DFT results

The etch step Br2(g) → Br (on a further Ge) + Br (on a further Ge), with the surface's Ge-Ge and Ge-Ge parted, and Ge-F formed, and Ge-F parted (the first reaction of Br2 near the Ge-Ge back bond of (*Ge)GeF3; once the site has reacted with 2 F2) on Ge(111) with every top Ge atom bearing a single F (1.25 nm² slab cell) was studied in r2SCAN+rVV10 (remark: not checked against measurements; an adsorbed atom starts beneath the surface), where its adsorption energy before reaction (negative if bound) equals -0.36 eV and its reaction energy (from the separated reactants to the product) equals -0.70 eV.
The etch step (*O)SiF3 + Cl(g) → *O• + SiClF3(g) (Cl• breaking the last Si-O back bond, from the Si side; once the site has reacted with 1 HF) on a-SiO₂ surface, F surface density 4.1 nm⁻² (initial Si site coordination: 3 F at 1.56/1.56/1.57 Å + 1 O at 1.60 Å, A_cell = 1.45 nm²) was studied in rev-vdW-DF2//r2SCAN+rVV10 (remark: not checked against measurements; one patch of a glass that a learned potential made; one site of one small amorphous model; the surface is metastable, as it has a lower form; without the halogen atom's spin-orbit coupling), where its adsorption energy before reaction (negative if bound) equals -0.23 eV, its reaction energy (from the separated reactants to the separated products) equals 1.14 eV and its reaction energy (from the separated reactants to the adsorbed products, before desorption) equals 0.70 eV.